Computed values

Q: What does DFT (LDA) give for Pt2Co5NiGe4 (space group Fmm2) (remark: doubtful: it includes the strain energy of another functional's geometry)?
A: The formation energy is -0.21 eV/atom.

Task: estimate the MACE-MPA-0 (machine-learned potential) result for YAl2Ge2 (space group P-3m1).
Answer: formation energy -0.43 eV/atom